Computed values

## Ir(CH2CHCH2)(CH2CCH2)* decomposition to Ir(CH2CHCH2)* + CH2CCH2* on an Si-terminated IrSi(011) slab with axes labelled so that b < a < c
rev-vdW-DF2 results
remark: this method missed its lab check
activation barrier relative to the adsorbed reactant: 0.86 eV

## the gas-phase protolysis Si(CH3)3(N(CH3)2) + HCOOH → Si(CH3)3(OCHO) + HN(CH3)2
PBE0-D3(BJ)//ωB97X-D3(BJ) results
ΔH_rxn at 298 K: -47.4 kJ mol⁻¹

## P42/nmc-phase HfO2 whose cation sites are 12.5% Dy and whose O sites are 3.12% vacant, the vacancies compensating the dopant, cell and ions relaxed to zero stress, single Hf28Dy4O62 SQS cell
hybrid DFT (HSE06) results
remark: not checked against measurements; the tetragonal cell is distorted, and is tetragonal only on average; 4f levels left out
calculated band gap (counting any defect levels): 5.94 eV

## F on O's site in amorphous Ga-Zn oxide (Ga:Zn = 5:1), at an O site originally bonded to Ga at 1.79 Å, Ga at 1.88 Å, Ga at 1.91 Å
hybrid DFT (HSE06) results
remark: a learned potential made the glass; not checked against measurements; one site in one model
O vacancy filling energy relative to ½F2 (q = 0 empty, q = +1 filled, E_F at the CBM, negative if exothermic): -2.13 eV

## SiHBr3 on the Si-terminated C49-TiSi2(021) surface (a < c < b)
rev-vdW-DF2 results
remark: this method missed its lab check on binding energies
ΔG_ads (harmonic approximation, 200 °C, 10 Pa): 0.87 eV
ΔG_ads (harmonic approximation, 300 °C, 10 Pa): 1.12 eV
ΔG_ads (harmonic approximation, 400 °C, 10 Pa): 1.37 eV

## a-InGaZnO (In:Ga:Zn = 5:1:3), In atom (bonded to 6 O; 2.69 Å from the defect) (the lower in shift of 2 such) at interstitial H (charge +1; as a hydroxyl; nearest metals Zn at 2.2 Å, Ga at 2.5 Å, In at 2.7 Å, In at 2.7 Å and In at 2.7 Å)
DFT (r2SCAN) results
remark: not checked against measurements; a learned potential made the glass; the structure isn't a minimum in HSE06; without the cell's charged background, about 0.2 eV higher per unit of positive charge; with the core hole its sign may differ
initial-state In 1s binding energy relative to the average for indium in the defect-free film: -0.13 eV
ΔE_B(In 1s, initial state) with respect to the same site in the defect-free cell: 0.28 eV

## single Ne atom on a pristine freestanding 1H-WS2 monolayer, in its well within the opening
HSE06-D3(BJ) on r2SCAN+rVV10 geometries results
calculated HOMO–LUMO gap at the Γ point in a periodic sheet of 81 atoms: 1.36 eV

## Si2Cl6 adsorbed on amorphous HfO2 with 6.7 OH per nm², coverage 0.84 per nm², intact
HSE06-D3//r2SCAN+rVV10 results
remark: not checked against measurements; one small patch, and a learned potential made the glass; at best metastable, as a reacted form is lower in r2SCAN+rVV10
binding energy to the surface (negative if bound): -1.98 eV

## FSG (SiOF) with 7 at.% F (modeled as Si36F8O68), reaction Si-F + NH3 → Si-NH2 + HF of one molecule with one Si-F bond, at one 1.58 Å bond picked for a low transition state, with the attacked Si bonded to F at 1.58, O at 1.60, O at 1.61 and O at 1.62 Å, and the leaving F to Si at 1.58 Å, the 1st of 2 such
r2SCAN+rVV10 results
remark: the glass is a bond-switching model; other bonds change too; the highest of 2 saddles; rough, as the saddle's unstable mode wasn't resolved
ΔZPE‡ relative to the separated gas molecule and glass host: 0.04 eV

## gaseous bis(cyclopentadienyl)dimethylzirconium (ZrCp2Me2), C atom (bonded to H, 2 C and Zr; one of 10 alike), isolated molecule
r2SCAN+rVV10 results
bond length d(C-H): 1.08 angstrom
carbon–carbon bond length: 1.41 angstrom
bond length d(C-Zr): 2.55 angstrom

## bond-breaking step that turns adsorbed CH3NH into adsorbed CH2NH plus hydrogen adatom on Co/Si-terminated CoSi2(110)
harmonic transition-state theory on rev-vdW-DF2 results
remark: this method missed its lab check on barriers
log10(k_f/s⁻¹) at 200 °C: 3.4
log10(k_f/s⁻¹) at 300 °C: 5.0
log10(k_f/s⁻¹) at 400 °C: 6.1
log10 of the reverse rate coefficient in s⁻¹ per surface site at 300 °C, for unit coverages of the reacting species: 8.1

## gas-phase dissociative electron attachment e⁻ + AlMePh → AlMe + Ph⁻
r2SCAN-D4//ωB97X-D3(BJ) results
remark: not checked against measurements
thermodynamic threshold (T = 0 K): 1.56 eV